## CuInBi (No. 216)
r2SCAN meta-GGA results
ε″ (interband, 0.5 eV): 22
ε″ (interband, 0.75 eV): 20
ε″ (interband, 1 eV): 33
ε″ (interband, 1.25 eV): 49
ε″ (interband, 1.5 eV): 31
ε″ (interband, 2 eV): 18

## Sr2CaRh (Cmcm)
r2SCAN+rVV10 results
ε″ (interband, 0.5 eV): 33
ε″ (interband, 0.75 eV): 35
ε″ (interband, 1 eV): 26
ε″ (interband, 1.25 eV): 20
ε″ (interband, 1.5 eV): 14
ε″ (interband, 2 eV): 11